DFT results

We ran PBEsol on HSE06 geometries on the Li_{Al}–Mg_{Al} complex in wurtzite AlN (space group P6_3mc, hexagonal) (charge -1, spin 1, about Cs symmetry, nucleus: Al with 4 N at 1.85 to 1.91 Å, 1.85 Å from the atom with the most spin, mean of 2 alike) (remark: the isotropic part lacks core polarization) and found that its isotropic hyperfine parameter a for ²⁷Al is -11.4 MHz and its ²⁷Al anisotropic hyperfine constant b (A∥ = a + 2b) is 0.64 MHz.
When a Bi dopant on an Al site in corundum (Al2O3) (charge -1, spin 1/2, about C3 symmetry, nucleus: Al with 6 O at 1.85 to 2.00 Å, 4.65 Å from the atom with the most spin, mean of 3 alike) is calculated with HSE06 (remark: the isotropic part lacks core polarization), the isotropic hyperfine parameter a for ²⁷Al is 7.74 MHz and the ²⁷Al anisotropic hyperfine constant b (A∥ = a + 2b) is 0.62 MHz.